* TiVWN3 (Amm2): PET-MAD-S 1.6 (machine-learned potential) energy of formation -1.22 eV per atom
* α-SnO, isolated sheet, 3 layers: DFT (LDA) electron affinity 4.26 eV [measured: SnO (P4/nmm): electron affinity = 3.8 eV (printed film about 4 nm thick, UPS)]
* wurtzite BP, (10-10)-oriented surface, 13.8 Å film: DFT-PBEsol surface energy 1.67 J/m²
* HgCdSSe (P3m1), (11-20)-oriented surface, 8.6 Å film: r²SCAN+SOC (remark: doubtful: it includes the strain energy of another functional's geometry) surface energy 0.26 J/m²
* Mo4Se3Te5 (Pm): r²SCAN+D3(BJ) energy of formation -0.40 eV per atom
* MoSi4C5 (R3m), neutral C vacancy (site 4 of 5), 40-atom cell, from the pure elements: PET-OMAD-S (machine-learned potential) defect formation energy 2.91 eV
* Nb2PdS6 (C2/m), isolated sheet, 2 layers: PBE+D3(BJ) work function 5.54 eV
* In2Sb2TeSe5, isolated sheet: DFT-PBEsol (remark: doubtful) electron affinity 5.06 eV
* ZrHf3N4 (Imm2), (1 0 0)-oriented surface, 4.7 Å film: DFT-PBE mean distance to the nearest neighbour 2.111 Å, distance between the film's outermost nuclei 3.058 Å, shortest distance between two atoms 2.051 Å
* SnCu3 (P6_3/mmc), neutral interstitial H atom, 24-atom cell, Cu-rich: DFT (r2SCAN) defect formation energy 0.91 eV
* RuSeTe (Pmn21), (100) surface, 7.9 Å film: DFT-PBE mean distance to the nearest neighbour 2.459 Å, distance between the film's outermost nuclei 6.132 Å, shortest distance between two atoms 2.351 Å
* Ga2SeS (P-6m2), Zn on the Ga site (next to 1 Ga and 3 Se), 1 in 16: optB86b-vdW+U (remark: doubtful: the moment doesn't fit the electron count, so bands are partly filled on this k-mesh) net spin moment of the cell 0.546 μB, largest spin moment on one atom 0.058 μB